## TiFeCo2 in Fm-3m, (211) surface
r²SCAN results
work function Φ: 3.91 eV

## AlZn2O2N in No. 36
Boltzmann equation in the hybrid HSE06 results
relative coherence contribution to the lattice thermal conductivity at room temperature (BTE, HSE06): 0.74 %
max/min LTC anisotropy at room temperature (DFT-HSE06 + BTE): 1.11
lowest directional lattice thermal conductivity at room temperature from the Boltzmann transport equation with HSE06: 24.18 W/(m·K)
average phonon linewidth as a percentage of frequency at room temperature from a BTE calculation at the HSE06 level: 1.03 %
mean phonon thermal conductivity at room temperature from Boltzmann transport with the HSE06 hybrid functional: 25.88 W/(m·K)
isotropically averaged κph for 20 nm grains at room temperature at the HSE06 level: 4.7 W/(m·K)

## Zn8BeAs6 in No. 35
r²SCAN results
shear modulus μ: 36 GPa
elastic modulus (E): 92 GPa

## SnRhSbO6 in No. 7
r²SCAN results
crystal density: 7.17 g/cm3
signed distance to the hull of all other phases (positive above): 49 meV per atom
atomisation energy per atom: 4.59 eV atom⁻¹

## CoNi3CaO8 in No. 166
r²SCAN+U results
crystal density: 4.49 g/cm3
signed distance to the hull of all other phases (positive above): 52 meV per atom
N(EF): 0.33 per eV per atom

## Ti7ZrHg6Ba2O24 in No. 146
r²SCANh, of the electrons alone, at long wavelengths results
RI: 2.403
birefringence Δn: 0.068

## HfPr2As2F4 in No. 164
GGA-PBEsol results
non-f band gap (PBEsol, valence from the Hubbard-I limit): 0.0 eV

## AlZn2AsSe2 in No. 36
r²SCAN+rVV10 results
B0: 69 GPa

## InAgSi2As4 in No. 82
HSE results
calculated lowest direct bandgap: 0.90 eV
bandgap calculated with spin–orbit coupling (SOC): 0.85 eV

## AuS in C2/m, temperature: 300, mass of: S, mass: 79.0
Boltzmann equation in r²SCAN+rVV10, with S's mass set to 79 results
off-diagonal share of the phonon thermal conductivity at room temperature from r2SCAN Boltzmann transport with one atomic species assigned a different mass: 0.28 %
four-phonon contribution to the total scattering rate of heat-carrying phonons at room temperature with one element's mass modified (BTE, r2SCAN): 13.5 %
phonon MFP at 50% κL accumulation at room temperature from the r2SCAN BTE with the atomic mass of one element modified: 46.0 nm
a-axis lattice thermal conductivity κ_lat at room temperature with mass substitution on one element (r2SCAN, phonon BTE): 2.40 W/(m·K)
b-axis lattice thermal conductivity at room temperature (BTE, r2SCAN) with the atomic mass of one element changed: 22.36 W/(m·K)
κL along c at room temperature (r2SCAN BTE, mass of one atomic species changed): 8.66 W/(m·K)

## AlTeI in No. 62
HSE results
calculated band-gap energy: 2.32 eV

## Bi2SnCo3Zr3Li in No. 156
r²SCAN+rVV10 results
total magnetic moment per atom: 0.00 μB/atom